According to HSE06, a Si vacancy with added 3 H near the interface of SiO2 on the polar faces of 4H-SiC (3.2 Å into the 4H-SiC from interface 1, the Si face, (0001), of 4H-SiC against SiO2) (remark: one site in one model) has a total spin moment in charge state +1 of 0.00 μ_B.